According to HSE06, Si_O in cubic Sc₂O₃ (space group Ia3̄, cubic) has a nearest-neighbour Si–O distance, charge state +6 of 1.61 angstrom, a Si displacement from the ideal lattice site, charge state +6 of 2.69 angstrom, a nearest-neighbour Si–O distance, charge state +4 of 1.66 angstrom, a Si displacement from the ideal lattice site, charge state +4 of 2.13 angstrom, a nearest-neighbour Si–O distance, charge state +3 of 1.66 angstrom and a Si displacement from the ideal lattice site, charge state +3 of 2.21 angstrom.

According to r²SCAN, Si_O in cubic La₂O₃ (space group Ia3̄, cubic) (remark: this charge state isn't settled) has a nearest-neighbour Si–O distance, charge state +3 of 1.69 angstrom, a Si displacement from the ideal lattice site, charge state +3 of 2.63 angstrom, a nearest-neighbour Si–O distance, charge state 0 of 1.82 angstrom, a Si displacement from the ideal lattice site, charge state 0 of 1.72 angstrom, a nearest-neighbour Si–La distance, charge state -2 of 2.72 angstrom and a Si displacement from the ideal lattice site, charge state -2 of 0.99 angstrom.